First-principles data

Q: What does DFT (r2SCAN) give for an O atom (bonded to 4 In; 3.09 Å from the defect) at an O vacancy holding one H (charge -1; as H on metal; the missing O was bonded to 2 In and 1 Ga; nearest metals Ga at 2.0 Å, In at 2.6 Å, In at 2.9 Å, Ga at 2.9 Å and Zn at 3.3 Å) in low-density non-crystalline InGaZnO4 (mass density 5.53 g/cm³) (remark: not checked against measurements; a learned potential made the glass; metals trap two of the electrons, and in HSE06 such forms are almost never as stable as charge +1; without the cell's charged background, about 0.2 eV higher per unit of positive charge; with the core hole its sign may differ)?
A: The initial-state O 1s core-level binding energy shift relative to the O average in the defect-free film is -0.18 eV and the ΔE_B(O 1s, initial state) with respect to the same site in the defect-free cell is 0.04 eV.